Calculated properties

Ir6ScSi4 (P-6m2)
functional: r²SCAN
shear modulus: 108 GPa
Young's modulus: 286 GPa

Ir5Mo (Cmmm)
functional: r²SCAN
shear modulus: 221 GPa
Young's modulus: 551 GPa

ZrSc5N4 (Cm)
functional: GGA-PBEsol
shear modulus: 102 GPa
Young's modulus: 249 GPa

Co2SrO4 (P21/m)
functional: r²SCAN
shear modulus: 86 GPa
Young's modulus: 220 GPa

TiSc4N4 (R-3m)
functional: r²SCAN
shear modulus: 86 GPa
Young's modulus: 220 GPa

Ta3Ga2N (P4132)
functional: r²SCAN
shear modulus: 113 GPa
Young's modulus: 291 GPa

thallium(III) phosphate (Cmcm)
functional: r2SCAN+rVV10
shear modulus: 38 GPa
Young's modulus: 97 GPa

Hg3Cd8TcTe12 (P1)
functional: r2SCAN+rVV10
shear modulus: 13 GPa
Young's modulus: 34 GPa

LaPd6Sb4 (P-6m2)
functional: r²SCAN
shear modulus: 31 GPa
Young's modulus: 85 GPa

VMnO4 (C2/c)
functional: r2SCAN+U
shear modulus: 50 GPa
Young's modulus: 122 GPa

CoNdAsH (P4/nmm)
functional: r²SCAN
shear modulus: 61 GPa
Young's modulus: 151 GPa

La3SnC (Pm-3m)
functional: r2SCAN+rVV10
shear modulus: 45 GPa
Young's modulus: 110 GPa

LaPt2Al3 (C2/m)
functional: r²SCAN
shear modulus: 45 GPa
Young's modulus: 121 GPa

Bi3LaTe6 (R3m)
functional: r²SCAN
shear modulus: 13 GPa
Young's modulus: 33 GPa

SnCdCu2Te4 (I-42m)
functional: r2SCAN+rVV10
shear modulus: 20 GPa
Young's modulus: 54 GPa

PtBiSe (P213)
functional: r²SCAN
shear modulus: 36 GPa
Young's modulus: 96 GPa

PtSr6 (Pnma)
functional: r²SCAN
shear modulus: 8 GPa
Young's modulus: 21 GPa

6H-ZnBa3Sb2O9
functional: r²SCAN
shear modulus: 46 GPa
Young's modulus: 123 GPa

In2Y4N (I4/mmm)
functional: r2SCAN+rVV10
shear modulus: 33 GPa
Young's modulus: 87 GPa

KCuZnTe2 (Pnma)
functional: r²SCAN
shear modulus: 16 GPa
Young's modulus: 41 GPa

Ga2Ca3P4 (C2/c)
functional: r²SCAN
shear modulus: 37 GPa
Young's modulus: 92 GPa

Ga4Ni2Lu3 (Pnma)
functional: r²SCAN
shear modulus: 54 GPa
Young's modulus: 139 GPa

GaTi6Ge (P-6m2)
functional: r²SCAN
shear modulus: 33 GPa
Young's modulus: 90 GPa

PdGeS (Pca21)
functional: r²SCAN
shear modulus: 63 GPa
Young's modulus: 161 GPa